Calculated properties

Task: estimate the r2SCAN+rVV10 shifted to the HSE06 gap result for the rubidium gold tantalum sulfide Rb₂AuTaS₄ (Fddd, No. 70).
Answer: na(589 nm) 2.47, b-axis refractive index at 589 nm 2.33 and refractive index along the c axis at 589 nm 2.31

Task: estimate the r2SCAN+rVV10 shifted to the HSE06 gap result for RbLaSeS (R3m, No. 160).
Answer: ordinary-ray index of refraction at a wavelength of 589 nm 2.34 and refractive index along the c axis at 589 nm 2.20

Q: What does r2SCAN shifted to the HSE06 gap give for KHg(SCN)₃ (P2₁/m, No. 11)?
A: The b-axis refractive index at 589 nm is 1.74, the refractive index at 589 nm normal to the bc plane is 2.09 and the refractive index along the c axis at 589 nm is 2.19.
Measurements on KHg(SCN)3 (phase not stated) find a refractive index of 1.88 (at 589 nm, greatest principal value) and a refractive index of 1.843 (at 589 nm, middle principal value).

Task: estimate the r2SCAN shifted to the HSE06 gap result for the sodium scandium rhodium oxide Na₃Sc₃RhO₈ (R3̄m, No. 166).
Answer: ordinary-ray index of refraction at a wavelength of 589 nm 1.92 and refractive index along the c axis at 589 nm 1.89

Q: What does r2SCAN+rVV10 shifted to the HSE06 gap give for C₁₁H₁₀N₂O₄ (P1̄, No. 2)?
A: The index of refraction at 589 nm along a principal axis tilted 56° from a is 1.51, the refractive index at 589 nm in a direction 38° from the b axis is 1.87 and the principal index of refraction at λ = 589 nm with vibration direction 36° from c is 2.04.

Q: What does r2SCAN shifted to the HSE06 gap give for the potassium lanthanum plutonium oxide K₃La₃PuO₈ (R3̄m, No. 166)?
A: The ordinary-ray index of refraction at a wavelength of 589 nm is 1.86 and the refractive index along the c axis at 589 nm is 1.72.

Q: What does r2SCAN shifted to the HSE06 gap + SOC give for the scandium iridium fluoride ScIrF₆ (R3̄, No. 148)?
A: The ordinary-ray index of refraction at a wavelength of 589 nm is 1.64 and the refractive index along the c axis at 589 nm is 1.66.

Task: estimate the r2SCAN+U shifted to the HSE06 gap result for KNi(SeO4)2 (P-1).
Answer: principal index of refraction at λ = 589 nm with vibration direction 36° from c 1.89, refractive index at 589 nm in a direction 26° from the b axis 2.16 and index of refraction at 589 nm along a principal axis tilted 52° from a 2.39

Task: estimate the r2SCAN+U+rVV10 shifted to the HSE06 gap result for the plutonium vanadium chloride Pu₂VCl₈ (C2/m, No. 12).
Answer: principal index of refraction at λ = 589 nm with vibration direction 33° from c 1.90, index of refraction at 589 nm along a principal axis tilted 38° from a 2.05 and b-axis refractive index at 589 nm 2.13

Q: What does r2SCAN+U shifted to the HSE06 gap give for the manganese chromium oxide MnCrO₃ (P1̄, No. 2)?
A: The refractive index at 589 nm in a direction 52° from the b axis is 2.23, the index of refraction at 589 nm along a principal axis tilted 18° from a is 2.60 and the principal index of refraction at λ = 589 nm with vibration direction 5° from c is 2.62.

Q: What does r2SCAN shifted to the HSE06 gap give for the magnesium aluminum chromium sulfide Mg₂Al₃CrS₈ (R3̄m, No. 166)?
A: The ordinary-ray index of refraction at a wavelength of 589 nm is 2.41 and the refractive index along the c axis at 589 nm is 2.50.

Task: estimate the r2SCAN shifted to the HSE06 gap result for BaLaF5 (C2/c).
Answer: index of refraction at 589 nm along a principal axis tilted 39° from a 1.54, principal index of refraction at λ = 589 nm with vibration direction 42° from c 1.56 and b-axis refractive index at 589 nm 1.56